According to DFT-r2SCAN, Bi<sub>Sn</sub> in SrMgAlSn<sub>2</sub> in I-4m2, No. 119 (sublattice concentration 1/10) has a substitution energy of -0.1 eV.

According to r2SCAN+SOC, Cd<sub>Au</sub> in AuAg<sub>2</sub> in Immm, No. 71 (sublattice concentration 1/9) (remark: doubtful: it includes the strain energy of another functional's geometry) has a substitution energy of 0.0 eV.

At the DFT-r2SCAN level, Si substituting for P (next to 4 In) in In2AlN2P in Pm (1 in 4) shows a substitution energy of 1.8 eV.

At the PBEsol+D3(BJ) level, I<sub>Te</sub> in kawazulite (Bi<sub>2</sub>Te<sub>2</sub>Se) (sublattice concentration 1/14) (remark: doubtful: it includes the strain energy of another functional's geometry) shows a substitution energy of -0.2 eV.

According to MACE-MPA-0 (machine-learned potential), Ta substituting for Hf (next to 6 Fe, 6 Hf and 2 Rh) in Hf6Fe5Rh in C2/m (1 in 12) has a substitution energy of 0.6 eV.

At the PET-OMat-S (machine-learned potential) level, Sn<sub>Al</sub> (next to 3 Al, 1 Hf and 12 Mn) in HfMn<sub>8</sub>Al<sub>3</sub> in P3m1, No. 156 (sublattice concentration 1/9) shows a substitution energy of 1.1 eV.

At the DFT-HSE06 level, Al substituting for Sn in a sheet of WSnS4 (1 in 6) (remark: doubtful: the cells may differ in a second way, such as a distortion that only some of them made, so their differences needn't come from the stated change) shows a substitution energy of -1.8 eV.

At the MACE-MPA-0 (machine-learned potential) level, Zn<sub>Al</sub> (next to 2 Al and 10 Ni) in Ni<sub>13</sub>Al<sub>3</sub> in Amm2, No. 38 (sublattice concentration 1/6) shows a substitution energy of 1.0 eV.

According to r2SCAN-L, Pd substituting for In in corundum-type In2O3 in R-3c (1 in 12) (remark: doubtful: it includes the strain energy of another functional's geometry) has a substitution energy of 4.0 eV.

According to optB88-vdW, Zr<sub>Sc</sub> in Sc<sub>2</sub>NO in R-3m, No. 166 (sublattice concentration 1/26) (remark: doubtful: it includes the strain energy of another functional's geometry) has a substitution energy of 0.9 eV.

At the WC level, Nb<sub>Rh</sub> in RhSn<sub>2</sub> in I4/mcm, No. 140 (sublattice concentration 1/8) (remark: doubtful: it includes the strain energy of another functional's geometry) shows a substitution energy of 1.2 eV.

At the PET-OMat-S (machine-learned potential) level, Cl<sub>Se</sub> in a sheet of PtTa<sub>2</sub>S<sub>4</sub>Se<sub>2</sub> (sublattice concentration 1/10) shows a substitution energy of -0.4 eV.

According to DFT-r2SCAN, Rb substituting for K (next to 4 Bi, 1 K and 6 Na) in K3Na3Bi2 in P3m1 (1 in 12) has a substitution energy of 0.2 eV.

According to PET-MAD-S 1.6 (machine-learned potential), Sn<sub>In</sub> in InGa<sub>4</sub>AlP<sub>6</sub> in C2, No. 5 (sublattice concentration 1/4) has a substitution energy of 0.6 eV.

At the DFT-r2SCAN level, Sb substituting for Sn (site 2 of 2) in a sheet of HfSn2PtSe8 (1 in 6) shows a substitution energy of 0.9 eV.

According to DFT-HSE06, Ni<sub>Al</sub> in Ti<sub>3</sub>AlC in R-3m, No. 166 (sublattice concentration 1/7) has a substitution energy of 0.8 eV.

According to DFT-PBEsol, Li<sub>Zn</sub> in La<sub>3</sub>Zn<sub>2</sub>Ga in P4/mmm, No. 123 (sublattice concentration 1/8) (remark: doubtful) has a substitution energy of 0.6 eV.

At the DFT-PBEsol level, Hf<sub>Ti</sub> (site 1 of 5) in titanium aluminide in P3m1, No. 156 (sublattice concentration 1/20) shows a substitution energy of 0.2 eV.

According to DFT-PBEsol, Sn<sub>Ni</sub> in CrB-type nickel monoboride (sublattice concentration 1/12) has a substitution energy of 5.3 eV.

At the DFT-HSE06 level, Mn<sub>Pb</sub> in Ti<sub>6</sub>Pb<sub>2</sub>O in P-3m1, No. 164 (sublattice concentration 1/6) (remark: doubtful: it includes the strain energy of another functional's geometry) shows a substitution energy of 0.2 eV.

According to PET-MAD-S 1.6 (machine-learned potential), Au<sub>Cd</sub> in cadmium tin phosphide chalcopyrite (sublattice concentration 1/8) has a substitution energy of 0.9 eV.

At the MACE-MPA-0 (machine-learned potential) level, Gd<sub>Nb</sub> in cubic perovskite BaNbO<sub>3</sub> in Pm-3m, No. 221 (sublattice concentration 1/7) shows a substitution energy of -2.0 eV.

At the DFT-HSE06 level, Ca<sub>Mg</sub> in MgPt<sub>3</sub>O<sub>6</sub> in Cmmm, No. 65 (sublattice concentration 1/6) (remark: doubtful: it includes the strain energy of another functional's geometry) shows a substitution energy of -0.9 eV.

According to DFT-r2SCAN, Hf<sub>Ti</sub> in ilmenite nickel titanium oxide in R-3, No. 148 (sublattice concentration 1/8) (remark: not the ground state; doubtful) has a substitution energy of -0.6 eV.

According to r2SCAN+rVV10, Pb<sub>Ta</sub> in L12 TaRh<sub>3</sub> (sublattice concentration 1/8) has a substitution energy of 2.5 eV.

At the rev-vdW-DF2 level, Hg substituting for Au in K3NaAu2Sb2 in Pm (1 in 8) (remark: doubtful: it includes the strain energy of another functional's geometry) shows a substitution energy of 0.7 eV.

At the DFT-HSE06 level, Sn<sub>Pb</sub> in lead sulphide in P6<sub>3</sub>/mmc, No. 194 (sublattice concentration 1/18) (remark: doubtful: it includes the strain energy of another functional's geometry) shows a substitution energy of 0.5 eV.

According to DFT-r2SCAN, Mg<sub>Sc</sub> (site 2 of 3) in LaSc<sub>3</sub>Zn<sub>4</sub> in P4/mmm, No. 123 (sublattice concentration 1/12) has a substitution energy of 0.3 eV.

At the BEEF-vdW level, Bi<sub>Pd</sub> (9-fold site) in Pd<sub>3</sub>S in Cmcm, No. 63 (sublattice concentration 1/24) (remark: doubtful: it includes the strain energy of another functional's geometry) shows a substitution energy of 0.6 eV.

According to DFT-r2SCAN, Se<sub>O</sub> in pyrite-type ruthenium oxide (sublattice concentration 1/32) has a substitution energy of 4.0 eV.

According to DFT-PBEsol, Fe substituting for Zn in Cu2ZnGaTe4 in I-42m (1 in 4) has a substitution energy of 1.3 eV.

At the MACE-MPA-0 (machine-learned potential) level, Cd<sub>Ti</sub> (15-fold site) in Mn5Si3-type pentatitanium trisilicide (sublattice concentration 1/20) shows a substitution energy of 1.8 eV.